First-principles data

Within LAK, TiPtNiHg (#119) (remark: doubtful: it includes the strain energy of another functional's geometry) is found to have an energy of formation of -0.13 eV per atom.
NbSnPt2S8 (#10) was studied in rVV10, where its energy of formation equals -0.62 eV per atom.
As measured, TaC (Fm-3m) has a formation enthalpy of -144.1 kJ/mol (298 K). TaC (F-43m) was studied in MACE-MPA-0 (machine-learned potential), where its energy of formation equals -0.09 eV per atom.
Within r²SCAN, Pb4ZnS2Se3 (#166) is found to have an energy of formation of -0.62 eV per atom.
Ga2InB3N6 (#189) was studied in LDA (remark: doubtful: it includes the strain energy of another functional's geometry), where its energy of formation equals 0.45 eV per atom.
Within MACE-MPA-0 (machine-learned potential), CuAl3P2Se2 (#115) is found to have an energy of formation of -0.61 eV per atom.
Within SevenNet-l3i5 (machine-learned potential), FeCo3Pt4Ni6 (#6) is found to have an energy of formation of 0.07 eV per atom.
MnPtNi4 (#65) was studied in AM05 (remark: doubtful: it includes the strain energy of another functional's geometry), where its energy of formation equals -0.10 eV per atom.
ZrHf2SeS5 (#8) was studied in rev-vdW-DF2, where its energy of formation equals -1.66 eV per atom.
Sc3Ag3ReSe8 (#166) was studied in GGA-PBEsol, where its energy of formation equals -0.79 eV per atom.
Y2HfZrRh12 (I4/mmm) was studied in r²SCAN, where its energy of formation equals -0.65 eV per atom.
Within rev-vdW-DF2, W3SSe5 (#8) is found to have an energy of formation of -0.62 eV per atom.
Within GGA-PBEsol, Sr2FeAsO6 (#87) (ferromagnetic configuration) is found to have an energy of formation of -2.12 eV per atom.
BaCaMg4As4 (#65) was studied in r²SCAN, where its energy of formation equals -1.01 eV per atom.
MgAs4O8 (#2) was studied in GGA-PBEsol (remark: doubtful: it relaxed to a cell whose proportions differ from the given one's by over 8%), where its energy of formation equals -1.37 eV per atom.
Within r2SCAN+D3(BJ)-ATM, Cs2PoI6 (#225) is found to have an energy of formation of -1.26 eV per atom.
Within SevenNet-l3i5 (machine-learned potential), Sc3RhCo2Ge3 (#38) is found to have an energy of formation of -0.81 eV per atom.
RbKHfCl6 (#82) was studied in r²SCAN, where its energy of formation equals -2.28 eV per atom.
Within GGA-PBEsol, Li4Co7O16 (P21) is found to have an energy of formation of -1.24 eV per atom.
Within rev-vdW-DF2, HfZrSnSe6 (P312) is found to have an energy of formation of -0.96 eV per atom.
Within r2SCAN+D3(BJ), ZrSnS4 (#12) is found to have an energy of formation of -1.16 eV per atom.
Sc4BSb2 (I4/mmm) was studied in SCAN+rVV10, where its energy of formation equals -0.83 eV per atom.
Within r²SCAN, Ba2SbSnAs (P21/m) is found to have an energy of formation of -1.01 eV per atom.
Lu2Cu2S5 (P42/m) was studied in GGA-PBEsol, where its energy of formation equals -1.07 eV per atom.
Within r²SCAN, RbKNaAs (#186) is found to have an energy of formation of -0.49 eV per atom.
ZrGe2SiO8 (#65) was studied in MACE-MPA-0 (machine-learned potential), where its energy of formation equals -2.36 eV per atom.
Within rVV10, Hf3AuN (#221) is found to have an energy of formation of -0.89 eV per atom.
CoAgInSb (#10) was studied in SevenNet-0 (machine-learned potential), where its energy of formation equals 0.12 eV per atom.
Within GGA-PBEsol, In2WBr6 (#225) is found to have an energy of formation of -0.63 eV per atom.
Within GGA-PBEsol, Zr2CoRh (Cmmm) is found to have an energy of formation of -0.53 eV per atom.
Within vdW-DF-C09, CuMnO2 (R-3m) (remark: doubtful: it includes the strain energy of another functional's geometry) is found to have an energy of formation of -1.38 eV per atom.
Within LDA, Co2PtIr2Al3 (#25) (remark: doubtful: it includes the strain energy of another functional's geometry) is found to have an energy of formation of -0.49 eV per atom.